Computed values

rhombohedral TaW$_2$Mo$_2$ (0001) (R$\bar{3}$m, rhombohedral), 4.6 Å film; PBEsol+DMFT; largest screened d-shell local moment in the paramagnetic phase 0.154 Bohr magnetons; maximum short-time (τ = 0) d-shell moment 1.775 Bohr magnetons; QP mass enhancement 1.077